Computed values

Compound & Symmetry & System & Functional & Wavenumber of the lowest-lying optical phonon at the Brillouin zone centre (negative if imaginary) [cm-1] \\
\hline
Co2PtPdSi2 & P4mm & +2.25% uniaxial strain along [110] & PET-OMat-S (machine-learned potential) & 80.70 \\